Calculated properties

HfZrNbS6 (No. 156), -1.2% biaxial strain in the (0001) plane by PBE+D3(BJ) -> DOS near EF (about ±0.2 eV) 0.287 states/eV per atom, strain-induced change in total energy 3.444 meV atom⁻¹, mean in-plane stress σ∥ (positive = tensile) -2.175 GPa
Sn2PbSi (No. 160) by DFT-PBE -> DOS near EF (about ±0.2 eV) 0.145 states/eV per atom
TiSnSe4 (P2/m) by DFT (LDA) -> DOS near EF (about ±0.2 eV) 0.328 states/eV per atom
AlPd6Au (No. 123) by DFT-PBEsol -> DOS near EF (about ±0.2 eV) 0.925 states/eV per atom
SiC (R3m) by DFT-PBE -> DOS near EF (about ±0.2 eV) 0.159 states/eV per atom
NbPtSe2Te2 (P3m1) by DFT-PBE -> DOS near EF (about ±0.2 eV) 0.500 states/eV per atom
Fe3Ni4 (No. 12), -3% biaxial strain in the (100) plane by DFT-PBEsol -> DOS near EF (about ±0.2 eV) 0.981 states/eV per atom, spin polarization near the Fermi level -63.05 %, max. atomic spin moment ms 2.592 μB
MoAl (No. 67) by DFT-r2SCAN -> DOS near EF (about ±0.2 eV) 0.611 states/eV per atom, average band velocity magnitude at EF 4.971 10⁵ m/s
face-centered cubic Au, at 8 GPa by PW91 -> DOS near EF (about ±0.2 eV) 0.272 states/eV per atom, average band velocity magnitude at EF 13.73 10⁵ m/s, direction-averaged ωp 9.178 eV, ⟨ρλ⟩ (orientational average) 8.128 10⁻¹⁶ Ω m²; vs measured: Au (Fm-3m) at ambient pressure: plasma energy 9.1 eV (Drude model parameter)
Hf2Ag (No. 139) by DFT (LDA) -> DOS near EF (about ±0.2 eV) 0.421 states/eV per atom, average band velocity magnitude at EF 4.843 10⁵ m/s
Na2Hg2CSe (No. 187) by vdW-DF-cx (remark: doubtful: it relaxed to a cell whose proportions differ from the given one's by over 8%) -> DOS near EF (about ±0.2 eV) 0.354 states/eV per atom
TaPt2Se6 (No. 12) by r2SCAN+rVV10 -> DOS near EF (about ±0.2 eV) 0.456 states/eV per atom
SrRuO3 (No. 140) by vdW-DF-cx -> DOS near EF (about ±0.2 eV) 0.585 states/eV per atom, spin polarization near the Fermi level -18.52 %, max. atomic spin moment ms 1.056 μB; vs measured: SrRuO3 (perovskite, Pnma): ordered moment 1.4 μB (for Ru, neutron diffraction)
CuSnO2, free-standing 2D crystal, -0.8% uniaxial strain in its plane, at right angles to a shortest lattice vector by optB86b-vdW (remark: doubtful) -> DOS near EF (about ±0.2 eV) 0.238 states/eV per atom
MnWSn (No. 194) by DFT-PBEsol -> DOS near EF (about ±0.2 eV) 0.805 states/eV per atom, spin polarization near the Fermi level -9.30 %, max. atomic spin moment ms 2.492 μB
GaAlNAs (No. 160), +1% uniaxial strain along [0001] by DFT-r2SCAN -> DOS near EF (about ±0.2 eV) 0.133 states/eV per atom